ωB97M-V/C-PCM//B3LYP-D4 predicts that the aqueous cleavage of the Si-N bond of Si(NH2)2(OH)-N(SiH3)2 (a cluster model of silicon nitride) by HF with H3O⁺ (3 further explicit waters, etchant at 1 mol/L, its parts already together, associative path) (remark: this method missed its lab check; in ωB97M-V/SMD it lies below a neighboring minimum, so is no barrier from that side) has a Gibbs energy of the fourth transition state relative to the separated reactants (H transfer, 25 °C) of -93.2 kJ/mol.
DLPNO-CCSD(T)/CBS//B3LYP-D4 plus ωB97M-V/SMD solvation predicts that the aqueous etching reaction in which HF acts with HCl to split the Si–N bond of SiF3-NHSiH3 (a model cluster for Si3N4) (3 additional explicit water molecules, 1 M preassociated etchant, associative pathway) (remark: this method missed its lab check) has a Gibbs energy of the fourth transition state relative to the separated reactants (Si-N breaks and H transfer, 25 °C) of 17.1 kJ/mol and a Gibbs energy of the product complex relative to the separated reactants (25 °C) of -62.8 kJ/mol.
PBE0-D3(BJ)/SMD//B3LYP-D4 gives the aqueous cleavage of the Ge-Ge bond of GeF3-GeH3 (a cluster model of germanium) by HF2⁻ (3 further explicit waters, etchant at 1 mol/L, associative path) (remark: this method missed its lab check) a Gibbs energy of the fourth transition state relative to the separated reactants (2 H transfers, 25 °C) of 122.7 kJ/mol and a Gibbs energy of the product complex relative to the separated reactants (25 °C) of 7.5 kJ/mol.
r2SCAN-D4/SMD//B3LYP-D4 gives the Si–N scission of a water-solvated silicon nitride cluster (Si(OH)3-NHSiF3) by HF in combination with the H3O⁺ cation (3 additional explicit water molecules, 1 M preassociated etchant, associative pathway) (remark: this method missed its lab check) a Gibbs energy of the fourth transition state relative to the separated reactants (Si-N breaks and H transfer, 25 °C) of 20.7 kJ/mol and a Gibbs energy of the product complex relative to the separated reactants (25 °C) of -31.2 kJ/mol.
ωB97M-V/SMD//B3LYP-D4 gives the aqueous cleavage of the Si-O bond of Si(OSi(OH)3)2F-OSi(OH)3 (a cluster model of SiO2) by water (associative route in pure H₂O, 3 explicit waters in addition to the reactants) (remark: this method missed its lab check) a Gibbs energy of the fourth transition state relative to the separated reactants (Si-O breaks, 25 °C) of 48.8 kJ/mol and a Gibbs energy of the product complex relative to the separated reactants (25 °C) of 19.5 kJ/mol.
LC-ωPBE-D3(BJ)/SMD//B3LYP-D4 gives the silicon nitride wet-etch step in which aqueous HF with acetic acid breaks the Si-N bond of the model cluster SiF3-N(SiH3)2 (3 additional explicit water molecules, 1 M preassociated etchant, associative pathway) (remark: this method missed its lab check; in ωB97M-V/SMD it lies below a neighboring minimum, so is no barrier from that side) a Gibbs energy of the fourth transition state relative to the separated reactants (H transfer, 25 °C) of -28.5 kJ/mol.
ωB97M-V/SMD//B3LYP-D4 predicts that the Ti–N bond-breaking step in wet etching of surface-oxidized titanium nitride by aqueous H2O2 (Ti(OH)3-NHTi(OH)3 cluster, no O–O scission) (microsolvated by 3 extra waters, 1 mol/L etchant, metal binds the entering ligand first) (remark: this method missed its lab check; includes the metal's uptake of water; the metal may hold too few waters; forms with a further bridge, which can be much lower, were left out) has a Gibbs energy of the fourth transition state relative to the separated reactants (Ti-N breaks, 25 °C) of -14.8 kJ/mol and a Gibbs energy of the product complex relative to the separated reactants (25 °C) of -67.2 kJ/mol.
LC-ωPBE-D3(BJ)/SMD//B3LYP-D4 gives the Si–N bond-breaking reaction between HF2⁻ and a cluster mimicking silicon nitride (SiF3-NH2) under aqueous conditions (3 additional explicit H₂O, etchant at 1 mol L⁻¹, associative reaction path) (remark: this method missed its lab check) a Gibbs energy of the fourth transition state relative to the separated reactants (Si-N breaks and H transfer, 25 °C) of -23.9 kJ/mol and a Gibbs energy of the product complex relative to the separated reactants (25 °C) of -98.1 kJ/mol.
LC-ωPBE-D3(BJ)/SMD//B3LYP-D4 predicts that H3PO4-induced splitting of In(OH)2(H2O)-OIn(OH)2(H2O) (In2O3 model cluster) at its In–O bond under aqueous conditions (microsolvated by 3 extra waters, 1 mol/L etchant, metal binds the entering ligand first) (remark: this method missed its lab check; includes the metal's uptake of water; the metal may hold too few waters; forms with a further bridge, which can be much lower, were left out) has a Gibbs energy of the fourth transition state relative to the separated reactants (In-O breaks, 25 °C) of -68.5 kJ/mol and a Gibbs energy of the product complex relative to the separated reactants (25 °C) of -72.4 kJ/mol.
r2SCAN-D4/SMD//B3LYP-D4 predicts that the Si–N bond-breaking reaction between NH2O⁻ and a cluster mimicking silicon nitride (SiF3-NHSiH3) under aqueous conditions (3 additional explicit H₂O, etchant at 1 mol L⁻¹, associative reaction path) (remark: this method missed its lab check; in ωB97M-V/SMD it lies below a neighboring minimum, so is no barrier from that side) has a Gibbs energy of the fourth transition state relative to the separated reactants (H transfer, 25 °C) of -38.6 kJ/mol and a Gibbs energy of the fifth transition state relative to the separated reactants (H transfer, 25 °C) of -56.3 kJ/mol.
ωB97M-V/SMD//B3LYP-D4 gives aqueous-phase water attack on the H-rich nitride or polysilazane model cluster SiH2(NH2)-NHSiH3 with rupture of the Si–N bond (associative route in pure H₂O, 3 explicit waters in addition to the reactants) (remark: this method missed its lab check; no saddle was found, so a constrained structure stands in for it) a Gibbs energy of the fourth transition state relative to the separated reactants (Si-N breaks, 25 °C) of 9.5 kJ/mol.
ωB97M-V/C-PCM//B3LYP-D4 gives Si-O hydrolysis of Si(OH)3-OSn(OH)3 (Sn silicate cluster) aided by H3PO4(aq) (3 additional explicit H₂O, etchant at 1 mol L⁻¹, associative reaction path) (remark: this method missed its lab check; includes the metal's uptake of water; the metal may hold too few waters; forms with a further bridge, which can be much lower, were left out) a Gibbs energy of the fourth transition state relative to the separated reactants (Si-O breaks, 25 °C) of 9.1 kJ/mol and a Gibbs energy of the product complex relative to the separated reactants (25 °C) of -57.4 kJ/mol.
ωB97M-V/C-PCM//B3LYP-D4 predicts that the aqueous cleavage of the Si-N bond of Si(NH2)2F-NHSiH3 (a cluster model of silicon nitride) by HF with H3O⁺ (3 further explicit waters, etchant at 1 mol/L, its parts already together, associative path) (remark: this method missed its lab check) has a Gibbs energy of the fourth transition state relative to the separated reactants (2 H transfers, 25 °C) of -90.5 kJ/mol, a Gibbs energy of the fourth intermediate relative to the separated reactants (adduct, 25 °C) of -158.0 kJ/mol, a Gibbs energy of the fifth transition state relative to the separated reactants (Si-N breaks, 25 °C) of -129.0 kJ/mol and a Gibbs energy of the product complex relative to the separated reactants (25 °C) of -170.8 kJ/mol.
r2SCAN-D4/SMD//B3LYP-D4 predicts that the reaction of aqueous OH⁻ with the arsenic-doped oxide model cluster SiF3-OAs(OH)2 that breaks the Si–O bond (3 additional explicit H₂O, etchant at 1 mol L⁻¹, associative reaction path) (remark: this method missed its lab check; in ωB97M-V/SMD it lies below a neighboring minimum, so is no barrier from that side) has a Gibbs energy of the fourth transition state relative to the separated reactants (H transfer, 25 °C) of -24.9 kJ/mol and a Gibbs energy of the fifth transition state relative to the separated reactants (Si-O breaks and H transfer, 25 °C) of -28.8 kJ/mol.
LC-ωPBE-D3(BJ)/SMD//B3LYP-D4 gives the aqueous cleavage of the Si-O bond of Si(OSiH3)F2-OSiH3 (a cluster model of SiO2) by water (helped by ethylenediamine) (3 further explicit waters, etchant at 1 mol/L, associative path) (remark: this method missed its lab check) a Gibbs energy of the fourth transition state relative to the separated reactants (Si-O breaks, 25 °C) of 16.1 kJ/mol and a Gibbs energy of the product complex relative to the separated reactants (25 °C) of -17.6 kJ/mol.
r2SCAN-D4/SMD//B3LYP-D4 gives the Si(NH2)3-NHSiH3 + H2SO4 reaction in water (Si–N bond breaking, silicon nitride cluster model) (3 additional explicit water molecules, 1 M preassociated etchant, associative pathway) (remark: this method missed its lab check) a Gibbs energy of the fourth transition state relative to the separated reactants (Si-O forms, 25 °C) of -72.7 kJ/mol, a Gibbs energy of the fourth intermediate relative to the separated reactants (adduct, 25 °C) of -126.3 kJ/mol, a Gibbs energy of the fifth intermediate relative to the separated reactants (adduct, 25 °C) of -82.9 kJ/mol, a Gibbs energy of the sixth intermediate relative to the separated reactants (adduct, 25 °C) of -90.9 kJ/mol, a Gibbs energy of the seventh transition state relative to the separated reactants (Si-N breaks, 25 °C) of -70.5 kJ/mol and a Gibbs energy of the product complex relative to the separated reactants (25 °C) of -119.6 kJ/mol.
r2SCAN-D4/SMD//B3LYP-D4 predicts that the Si–O bond-breaking step in the wet etching of SiO2 (modeled by the SiF3-OSi(OH)3 cluster) by aqueous HO2⁻ with retention of the etchant's O–O bond (3 additional explicit H₂O, etchant at 1 mol L⁻¹, associative reaction path) (remark: this method missed its lab check) has a Gibbs energy of the fourth transition state relative to the separated reactants (2 H transfers, 25 °C) of -32.0 kJ/mol, a Gibbs energy of the fourth intermediate relative to the separated reactants (adduct, 25 °C) of -31.6 kJ/mol, a Gibbs energy of the fifth intermediate relative to the separated reactants (adduct, 25 °C) of -36.6 kJ/mol, a Gibbs energy of the sixth transition state relative to the separated reactants (Si-O breaks, 25 °C) of -27.5 kJ/mol and a Gibbs energy of the product complex relative to the separated reactants (25 °C) of -60.3 kJ/mol.
ωB97M-V/SMD//B3LYP-D4 gives H3O⁺-mediated Si–N hydrolysis in the SiN_x cluster model Si(NH2)3-N(SiH3)2 in aqueous acid (3 additional explicit H₂O, etchant at 1 mol L⁻¹, associative reaction path) (remark: this method missed its lab check; in ωB97M-V/SMD it lies below a neighboring minimum, so is no barrier from that side) a Gibbs energy of the fourth transition state relative to the separated reactants (H transfer, 25 °C) of -20.6 kJ/mol.
ωB97M-V/SMD//B3LYP-D4 predicts that the Si–O bond-breaking step in the wet etching of SiO2 (modeled by the Si(OSiH3)F2-OSiH3 cluster) by aqueous HO2⁻ with retention of the etchant's O–O bond (3 additional explicit H₂O, etchant at 1 mol L⁻¹, associative reaction path) (remark: this method missed its lab check) has a Gibbs energy of the fourth transition state relative to the separated reactants (Si-O breaks, 25 °C) of 6.6 kJ/mol and a Gibbs energy of the product complex relative to the separated reactants (25 °C) of -24.4 kJ/mol.
LC-ωPBE-D3(BJ)/SMD//B3LYP-D4 predicts that Ge–O bond cleavage in GeCl3-OGeH3 (a cluster model of GeO2) by HF together with H3O⁺ in aqueous solution (3 additional explicit water molecules, 1 M preassociated etchant, associative pathway) (remark: this method missed its lab check) has a Gibbs energy of the fourth transition state relative to the separated reactants (Ge-O breaks and H transfer, 25 °C) of 51.8 kJ/mol and a Gibbs energy of the product complex relative to the separated reactants (25 °C) of 40.2 kJ/mol.
LC-ωPBE-D3(BJ)/SMD//B3LYP-D4 predicts that the aqueous cleavage of the Si-N bond of SiF3-N(SiH3)2 (a cluster model of silicon nitride) by H2F3⁻ (3 further explicit waters, etchant at 1 mol/L, associative path) (remark: this method missed its lab check; no saddle was found, so a constrained structure stands in for it) has a Gibbs energy of the fourth transition state relative to the separated reactants (Si-N breaks, 25 °C) of -42.7 kJ/mol.
ωB97M-V/SMD//B3LYP-D4 gives the aqueous etching reaction in which HF acts with H3PO4 to split the Si–N bond of Si(NH2)3-NH2 (a model cluster for Si3N4) (3 additional explicit water molecules, 1 M preassociated etchant, associative pathway) (remark: this method missed its lab check) a Gibbs energy of the fourth transition state relative to the separated reactants (Si-N breaks, 25 °C) of -106.9 kJ/mol and a Gibbs energy of the product complex relative to the separated reactants (25 °C) of -160.8 kJ/mol.
LC-ωPBE-D3(BJ)/SMD//B3LYP-D4 predicts that the aqueous etching reaction in which HF acts with HCl to split the Si–N bond of Si(NHSiH3)2F-NHSiH3 (a model cluster for Si3N4) (3 additional explicit water molecules, 1 M preassociated etchant, associative pathway) (remark: this method missed its lab check; in ωB97M-V/SMD it lies below a neighboring minimum, so is no barrier from that side) has a Gibbs energy of the fourth transition state relative to the separated reactants (H transfer, 25 °C) of -37.2 kJ/mol.
r2SCAN-D4/SMD//B3LYP-D4 gives the aqueous cleavage of the Si-O bond of Si(OH)3-OAs(OH)2 (a cluster model of arsenic-doped oxide) by HF with H3O⁺ (3 further explicit waters, etchant at 1 mol/L, its parts already together, associative path) (remark: this method missed its lab check) a Gibbs energy of the fourth transition state relative to the separated reactants (Si-O breaks, 25 °C) of 22.8 kJ/mol and a Gibbs energy of the product complex relative to the separated reactants (25 °C) of -13.5 kJ/mol.
r2SCAN-D4/SMD//B3LYP-D4 gives the aqueous cleavage of the Si-Si bond of SiH2(OH)-Si(OH)3 (a cluster model of silicon) by HF2⁻ (3 further explicit waters, etchant at 1 mol/L, associative path) (remark: this method missed its lab check; in ωB97M-V/SMD it lies below a neighboring minimum, so is no barrier from that side) a Gibbs energy of the fourth transition state relative to the separated reactants (H transfer, 25 °C) of 57.0 kJ/mol.
ωB97M-V/SMD//B3LYP-D4 gives Si–O bond scission in aqueous Si(OH)F2-OSi(OH)3, a molecular model of SiO2, by H2O with the aid of H3PO4 (3 additional explicit H₂O, etchant at 1 mol L⁻¹, associative reaction path) (remark: this method missed its lab check) a Gibbs energy of the fourth transition state relative to the separated reactants (Si-O breaks, 25 °C) of 56.7 kJ/mol and a Gibbs energy of the product complex relative to the separated reactants (25 °C) of 19.8 kJ/mol.
ωB97M-V/C-PCM//B3LYP-D4 predicts that the aqueous cleavage of the Si-Si bond of SiHF2-SiH3 (a cluster model of silicon) by HF2⁻ (3 further explicit waters, etchant at 1 mol/L, associative path) (remark: this method missed its lab check; in ωB97M-V/SMD it lies below a neighboring minimum, so is no barrier from that side) has a Gibbs energy of the fourth transition state relative to the separated reactants (2 H transfers, 25 °C) of 20.3 kJ/mol.
r2SCAN-D4/SMD//B3LYP-D4 gives the reaction of the silicon oxynitride model cluster Si(OSiH3)2(NH2)-OSiH3 with HF and H3O⁺ in water to break the Si–O bond (3 additional explicit water molecules, 1 M preassociated etchant, associative pathway) (remark: this method missed its lab check) a Gibbs energy of the fourth transition state relative to the separated reactants (Si-O breaks, 25 °C) of -8.5 kJ/mol and a Gibbs energy of the product complex relative to the separated reactants (25 °C) of -30.5 kJ/mol.
LC-ωPBE-D3(BJ)/SMD//B3LYP-D4 gives the aqueous cleavage of the Si-O bond of Si(CH2Cl)(OH)2-OSiH3 (a cluster model of a low-k film or a silane's monolayer) by HF with H3O⁺ (3 additional explicit water molecules, 1 M preassociated etchant, associative pathway) (remark: this method missed its lab check; the vibrations don't confirm a saddle) a Gibbs energy of the fourth transition state relative to the separated reactants (Si-O breaks, 25 °C) of 51.6 kJ/mol.
ωB97M-V/SMD//B3LYP-D4 gives the aqueous cleavage of the Si-O bond of Si(OH)F2-OSiH3 (a cluster model of SiO2) by water (helped by H2PO4⁻) (3 further explicit waters, etchant at 1 mol/L, associative path) (remark: this method missed its lab check) a Gibbs energy of the fourth transition state relative to the separated reactants (Si-O breaks, 25 °C) of 35.7 kJ/mol and a Gibbs energy of the product complex relative to the separated reactants (25 °C) of 8.8 kJ/mol.
ωB97M-V/C-PCM//B3LYP-D4 predicts that H2SO4-assisted hydrolysis of the Si–N bond in the silicon nitride cluster model Si(NH2)3-N(SiH3)2 in aqueous solution (3 additional explicit water molecules, 1 M preassociated etchant, associative pathway) (remark: this method missed its lab check) has a Gibbs energy of the fourth transition state relative to the separated reactants (Si-N breaks, 25 °C) of -31.7 kJ/mol and a Gibbs energy of the product complex relative to the separated reactants (25 °C) of -123.1 kJ/mol.
ωB97M-V/C-PCM//B3LYP-D4 gives the cleavage of the Si–O bond by aqueous OH⁻ in the SiF3-OSi(OH)2F cluster model of SiO2 (3 additional explicit H₂O, etchant at 1 mol L⁻¹, associative reaction path) (remark: this method missed its lab check) a Gibbs energy of the fourth transition state relative to the separated reactants (Si-O breaks and 3 H transfers, 25 °C) of -25.1 kJ/mol and a Gibbs energy of the product complex relative to the separated reactants (25 °C) of -94.5 kJ/mol.